Simulation summary

- 2H-WS₂, neutral V_S defect, under +2.4% of biaxial strain in the (0001) plane, 24-atom cell: HSE calculated widest band gap in the vicinity of the Fermi level 0.674 eV, calculated HOMO-LUMO gap 0.674 eV [expt.: undoped WS2 (P63/mmc): band gap 1.4 eV (indirect, bulk)]
- PbMgSSe (R3m), (11-20) surface, 4.0 Å film: optB88-vdW (remark: doubtful: it includes the strain energy of another functional's geometry) surface energy γ 0.39 J m⁻²